DFT results

## otherwise H-covered Si(001)-2×1, reaction PH2C(CH3)3(g) → PHC(CH3)3* + H* (dissociative adsorption) at the two atoms of one dimer (bare Si and bare Si), 2.36 nm² cell
r²SCAN+rVV10 results
d(P–Si) at the TS (bond formed): 2.27 angstrom
d(H–Si) at the TS (bond formed): 2.10 angstrom
TS bond length of the P–H bond that is cleaved: 1.56 angstrom
lower bound on the TS imaginary frequency: 808 cm-1